Computed values

r²SCAN run on CuZrGe2(113) surface (P4/nmm, no. 129) finished: E_surf = 1.52 J/m^2
r²SCAN run on Zn16O15Se (Cm, no. 8) finished: magnetic moment = 0.00 μB per atom
r2SCAN+rVV10 run on RuBi2Ba3O9 (P-1, no. 2) finished: highest magnetic moment on any atom = 1.61 μB, magnetization = 0.00 T, min(E_non-FM) − E_FM = -13 meV per magnetic atom
G0W0 with spin-orbit coupling run on CaRbBr3 (Pnma, no. 62) finished: calculated band gap E_g = 7.12 eV
r²SCAN run on GaTa(101) surface (P4/mmm, no. 123), slab: large finished: DFT-r2SCAN adsorption energy of atomic oxygen = -1.57 eV
r²SCAN run on CdBaO2 (Pnma, no. 62) finished: surface V_O formation energy = 2.71 eV
r²SCAN run on sulvanite-type TaCu3Te4, temperature: 300, doping: 20 finished: complexity factor N_v*K* at an electron doping level of 10²⁰ cm⁻³ and T = 300 K = 2.9, n-type PF_best/PF_worst at 300 K and the optimal doping for the best axis = 1.0, p-type Fermi surface complexity factor N_v*K* at 10²⁰ cm⁻³ and 300 K = 1.8, p-type PF_best/PF_worst at 300 K and the optimal doping for the best axis = 1.0
r2SCAN+rVV10 run on OF2 (Aea2, no. 41) finished: magnetic moment = 0.00 μB per atom